First-principles data

With GGA-PBEsol, we obtain for NbTiHf2N4 (#119) a volume of 10.7 Å³/atom. Calculations on the Hg(Au) defect in In2Au (#225) (1 out of 8) with r²SCAN yield a substitution energy of 0.92 eV. Calculations on the (110) face of TiS (#109) (11.3 Å thick film) with r²SCAN yield a mean distance to the nearest neighbour of 2.423 Å, a distance between the film's outermost nuclei of 10.57 Å and a shortest distance between two atoms of 2.308 Å. With r2SCAN-L, we obtain for the H(i)^{×} defect in Ga2MoNb2 (#127) (supercell size: 30 atoms) a density of states within about 0.4 eV of the Fermi level of 0.453 states/eV per atom. With GGA-PBEsol, we obtain for the As(Ge) defect in Al6FeGe2 (#157) (1 out of 12) (remark: doubtful: the cells may differ in a second way, such as a distortion that only some of them made, so their differences needn't come from the stated change) a density of states within about 0.4 eV of the Fermi level of 0.296 states/eV per atom. Calculations on CaSeO4 (#64) with SevenNet-0 (machine-learned potential) yield a formation energy of -1.68 eV/atom. When CaSeO4 (phase not stated) is measured, the formation enthalpy is -1.9171 eV/atom (298 K). With r²SCAN, we obtain for Mg3Rh2Zn4 (C2/m) a density of states within about 0.2 eV of the Fermi level of 0.320 states/eV per atom. Calculations on the H(i)^{×} defect in SnSiO4 (#65) (pure-element reservoirs, 24-atom supercell) with r2SCAN+D3(BJ) yield a formation energy of 2.41 eV. Calculations on Br substituting for O (site 1 of 3) in SiO2 (C2/c) (8.33% Br) with HSE06 yield a calculated widest gap near the Fermi level of 2.820 eV, a calculated gap between filled and empty levels of 2.423 eV, a net spin moment of the cell of 1 μB and a largest spin moment on one atom of 0.142 μB. In experiments on undoped SiO2 (phase not stated), the band gap is 9.0 eV (indirect). With HSE12s, we obtain for the (110) face of SnAg (#87) (15.0 Å thick film) a density of states within about 0.2 eV of the Fermi level of 0.346 states/eV per atom. With LDA, we obtain for the (100) face of AlIn4As2Sb3 (#44) (6.6 Å thick film) an ionization energy of 4.74 eV. Calculations on SnSc7GeTe2 (#8) with GGA-PBEsol yield a formation energy of -0.82 eV/atom. With GGA-PBEsol, we obtain for the (010) face of double perovskite ReFeCa2O6 (8.3 Å thick film) (remark: doubtful) a surface energy of 1.19 J/m2. With HSE06, we obtain for the (100) face of Fe2Na2OSe2 (#139) (6.0 Å thick film) a net magnetic moment of 1.08 μB/atom. Calculations on the (101) surface of TaNbC2 (I41/amd) (11.9 Å film) with optB88-vdW yield a work function of 4.08 eV. With vdW-DF-cx, we obtain for the (101) face of Fe8Si (#139) (9.3 Å thick film) a work function of 3.95 eV.